Computed values

Q: What does r2SCAN give for DyCuCd (P-62m, No. 189)?
A: The intraband plasma frequency Ω_p is 4.3 eV, the rms Fermi velocity is 0.53 ×10⁶ m/s, the electron–phonon coupling-weighted log-average phonon energy ħω_log is 10 meV, the α²F(ω)/ω-weighted RMS phonon energy is 12 meV, the product λ⟨ω²⟩ of electron-phonon coupling strength and mean-square phonon energy is 48 meV² and the phonon energy ħω where cumulative λ(ω) reaches λ/2 is 10 meV.